[r2SCAN] silicon diselenide (SiSe2) (space group I-42d), at 3 GPa: relative change in volume ΔV/V0 = -9.654 %
[MACE-MPA-0 (machine-learned potential)] Al2In2N2PAs (space group Pmm2) (remark: doubtful: it relaxed to a cell whose proportions differ from the given one's by over 8%): lowest Γ-point phonon frequency excluding acoustic modes (imaginary reported as negative) = 66.80 cm⁻¹
[r2SCAN] MgBeGe2As4 (space group I-4) (remark: doubtful): low-frequency dielectric constant = 12.8
[HSE06] CaMg5Se6 (space group C2/m), at 2 GPa: calculated band gap = 3.09 eV
[r2SCAN] AuTaF6 (space group P4_2/mcm): lowest Γ-point phonon frequency excluding acoustic modes (imaginary reported as negative) = -38.75 cm⁻¹, average ε∞ = 2.739, n_avg (long-wavelength limit, mean over directions) = 1.655, extraordinary minus ordinary refractive index = -0.007
[HSE06] Mg2LaAg (space group F-43m) (remark: without LO-TO splitting): highest phonon wavenumber at q = 0 (without LO–TO splitting) = 217 cm⁻¹
[r2SCAN+rVV10] SrSc2O4 (space group Ama2): formation energy from the elements = -3.45 eV/atom
[BEEF-vdW] Mg3Pd4In2 (space group P-3m1): average DOS within approximately ±0.2 eV of the Fermi level = 0.376 states/eV per atom
[SOGGA11] TiAuInGa (space group Pmmm): average volume per atom = 18.3 Å³/atom
[PET-OMat-S (machine-learned potential)] In3GaAlP5 (space group Cm): longitudinal acoustic velocity (polycrystalline average) = 5.275 km s⁻¹, polycrystalline shear wave velocity = 2.974 km s⁻¹, Debye temperature (elastic) = 341.3 K
[r2SCAN-L] In4NP3 (space group R3m): average DOS within approximately ±0.2 eV of the Fermi level = 0.053 states/eV per atom
[r2SCAN] Fe6AlGaSi4 (space group I4/mmm), uniaxially strained by +3% along [001], zero transverse strain: lowest Γ-point phonon frequency excluding acoustic modes (imaginary reported as negative) = 138.4 cm⁻¹
[PBEsol] HfTi2Au2NiAl3 (space group Amm2): average volume per atom = 16.1 Å³/atom
[PBEsol] Hf5VPd4 (space group Cmmm) (remark: doubtful: the cell and its end members may not have kept one structure): mixing energy relative to V3Pd2 and Hf3Pd2 in the I4/mmm structure = 19.17 meV per atom
[SevenNet-0 (machine-learned potential)] Ba2LaFeO6 (space group Fm-3m) (remark: not the ground state): VRH shear modulus G = 12.50 GPa, VRH Young's modulus = 35.98 GPa, elastic modulus C11 = 104.2 GPa, elastic modulus C12 = 95.59 GPa, elastic modulus C44 = 24.52 GPa, Poisson's ratio from the Hill-averaged bulk and shear moduli = 0.439
[PBEsol] InGa4As4Sb (space group R3m): formation energy from the elements = -0.20 eV/atom